| Compound | Symmetry | Functional | Remark | Formation energy [eV/atom] | experimental value |
|---|---|---|---|---|---|
| AlTi2HfB | P4/mmm, tetragonal | BEEF-vdW | - | -0.36 | - |
| Ta3S2 | I4/mmm, tetragonal | vdW-DF2 | - | -0.62 | - |
| ordered SnTe0.75Se0.25 | C2, monoclinic | DFT (PBEsol) | - | -0.17 | - |
| Pb5InFe6 | Imm2, orthorhombic | SOGGA11 | - | 0.11 | - |
| Pd2CaP2 | P4/mmm, tetragonal | DFT (LDA) | - | -0.90 | - |
| CdGe2As2 | R-3m, rhombohedral | DFT (LDA) | - | 0.03 | - |
| GaSbSSe2 | P3m1, trigonal | optPBE-vdW | - | -0.39 | - |
| Al2In2PSb3 | R3m, rhombohedral | LAK | doubtful: it includes the strain energy of another functional's geometry | -0.26 | - |
| AlIn3PSb3 | R3m, rhombohedral | hybrid DFT (HSE06) | - | -0.25 | - |
| InAlPBi | Pmc21 | DFT (r2SCAN) | - | -0.20 | - |
| ZrIn2F6 | C2/m, monoclinic | SCAN+rVV10 | doubtful: it includes the strain energy of another functional's geometry | -3.06 | - |
| KCdP | P4/nmm | DFT (r2SCAN) | - | -0.47 | - |
| zinc-blende GaSb | F-43m | DFT (LDA) | - | -0.14 | formation enthalpy = -41.8 kJ/mol, or -0.217 eV/atom (298 K) |
| chalcopyrite zinc germanium phosphide | - | DFT (r2SCAN) | - | -0.29 | formation enthalpy = -0.251 eV/atom |
| ordered Cs0.5Rb1.5Se | P-4m2, tetragonal | DFT (r2SCAN) | - | -1.26 | - |
| InAlAsP | Pmmn | DFT (PBEsol) | doubtful: the cells may differ in a second way, such as a distortion that only some of them made, so their differences needn't come from the stated change | -0.15 | - |
| BeLiKTe2 | P3m1, trigonal | hybrid DFT (HSE06) | - | -0.83 | - |
| Pd6NbSb | P4/mmm, tetragonal | optB88-vdW | - | -0.34 | - |
| Ba4AsCl5 | Immm | N12 | doubtful: it includes the strain energy of another functional's geometry | -2.12 | - |
| WTa7N8 | P-3m1, trigonal | DFT (r2SCAN) | - | -0.97 | - |
| Sc3MgO | Pmmm, orthorhombic | SevenNet-l3i5 (machine-learned potential) | doubtful: it relaxed to a cell whose proportions differ from the given one's by over 8% | -1.25 | - |
| Sr2H4Se3S | Cm, monoclinic | PET-MAD-S 1.6+D3(BJ) (machine-learned potential) | - | -0.96 | - |
| GaTi6C | R-3, rhombohedral | DFT (PBEsol) | - | -0.37 | - |
| Co2MoTa | Cmmm, orthorhombic | r2SCAN-L | - | 0.02 | - |